Calculations on ordered Si₀.₅Ge₀.₂₅Sn₀.₂₅ (11-20) [P3m1] (4.0 Å film, hydrogen-capped) with r2SCAN meta-GGA yield an ionization potential of 5.6 eV.
Calculations on LaRu₃SiSb (11-20) [P-6m2] (5.7 Å film) with DFT (PBEsol) yield a work function of 4.0 eV.
With r2SCAN meta-GGA, we obtain for zincblende gadolinium(II) oxide (110) (7.6 Å film) (remark: not the ground state) a magnetic moment of 3.5 μB/atom.
Calculations on CaCd₃ (111) [Pm-3m] (10.5 Å film) with DFT (PBEsol) yield a density of states within about 0.2 eV of the Fermi level of 0.601 states/eV per atom.